Calculations on anatase-type TiO₂ (biaxially strained (112) film, ε = -1%, space group C2/c) with DD-PBE0 on r2SCAN+rVV10 geometries (remark: not checked against measurements) yield a calculated band gap of 3.48 eV.